Simulation summary

reaction Rh(acac)(cod)* → Rh(acac)* + cod* on Rh(111) precovered with 5.1 O per nm², 1.57 nm² cell, acac: acetylacetonate, cod: 1,5-cyclooctadiene by RPBE//rev-vdW-DF2 (remark: the barrier may be far too high, as the path may not begin at the reactant's lowest pose; only an estimate, as no saddle converged; the reactant is unbound in this method, so this means little) -> activation energy (Ea) relative to the adsorbed reactant state 2.10 eV
the reaction cyclo[CCCHCH(O)CHCH]* → cyclo[CCCHCCH(O)CH]* + H* on Ir(100) by r²SCAN+rVV10//rev-vdW-DF2 (remark: the same calculation in rev-vdW-DF2 missed its lab check) -> activation energy (Ea) relative to the adsorbed reactant state 1.46 eV
reaction Co(CO)3(NO)* → Co(CO)2(NO)* + CO* on Si-terminated CoSi2(111) precovered with 2.7 N(CH3)2 per nm², cell cross-section 1.12 nm^2 by optB88-vdW//rev-vdW-DF2 (remark: the same calculation in rev-vdW-DF2 missed its lab check on clean surfaces' barriers; DFT didn't follow the whole path) -> activation energy (Ea) relative to the adsorbed reactant state 0.61 eV
dissociation (CH3)2NNH2* → CH3N(CH2)NH2* + H* on the Mo(110) surface precovered with 1.1 toluene molecules per nm², cell cross-section 1.75 nm^2 by rev-vdW-DF2 (remark: this method missed its lab check on clean surfaces' barriers) -> activation energy (Ea) relative to the adsorbed reactant state 0.44 eV
the reaction Ni(dmap)2* → Ni(CH3N(CH3)CHCH(CH3)O)(dmap)* + H* on Ni/Si-terminated NiSi(111), dmap: 1-dimethylamino-2-propoxide by optB88-vdW//rev-vdW-DF2 (remark: the same calculation in rev-vdW-DF2 missed its lab check; the barrier may be far too high, as the path may not begin at the reactant's lowest pose) -> activation energy (Ea) relative to the adsorbed reactant state 2.23 eV, TS energy vs. gas-phase reactant -2.64 eV
reaction Ru(PhEt)(chd)* → Ru(cyclo[CH2CHCHCHCHCH])(PhEt)* + H* on Ru(10-15) precovered with 5.9 O per nm², 1.69 nm² cell, PhEt: ethylbenzene, chd: 1,3-cyclohexadiene by optB88-vdW//rev-vdW-DF2 (remark: the same calculation in rev-vdW-DF2 missed its lab check on clean surfaces' barriers; a bond is so stretched that an adsorbate may be little more than its pieces; the layer rearranges into a higher form than its reference, and a lower one may exist; the search may have missed a lower arrangement of the layer) -> activation energy (Ea) relative to the adsorbed reactant state 0.15 eV
reaction AlH2(Me-amd)* → AlH2* + Me-amd* on Al-terminated NiAl(100), Me-amd: N,N'-dimethylacetamidinate by r²SCAN+rVV10//rev-vdW-DF2 (remark: the same calculation in rev-vdW-DF2 missed its lab check; the barrier may be far too high, as the path may not begin at the reactant's lowest pose) -> activation energy (Ea) relative to the adsorbed reactant state 0.91 eV, TS energy vs. gas-phase reactant -3.11 eV
surface reaction H2O_ads → OH_ads + H_ads on HfN(100), Hf/N termination by RPBE//rev-vdW-DF2 -> activation energy (Ea) relative to the adsorbed reactant state 0.40 eV, TS energy vs. gas-phase reactant 0.04 eV
surface reaction MoF5* → MoF4* + F* on silicon-terminated tetragonal MoSi2(112) precovered with 6.5 CH3/nm², cell cross-section 1.24 nm^2 by r²SCAN+rVV10//rev-vdW-DF2 (remark: the same calculation in rev-vdW-DF2 missed its lab check on clean surfaces' barriers; the surface itself rearranges; the layer rearranges into a higher form than its reference, and a lower one may exist; the layer has a lower arrangement that the search missed; the saddle has no imaginary mode on a rigid slab; may include a further rebuilding of the surface) -> activation energy (Ea) relative to the adsorbed reactant state 1.00 eV
the reaction SiH2I2* → SiH2I* + I* on Si-terminated C54-TiSi2(111) precovered with 10.3 CH3 per nm², 1.36 nm² cell by optB88-vdW//rev-vdW-DF2 (remark: the same calculation in rev-vdW-DF2 missed its lab check on clean surfaces' barriers; the surface itself rearranges; the layer rearranges into a lower form than its reference; the layer has a lower arrangement that the search missed; counts from the reactant's rearranged layer; may include a further rebuilding of the surface; the barrier may be too low, as DFT didn't follow the whole path) -> activation energy (Ea) relative to the adsorbed reactant state 1.75 eV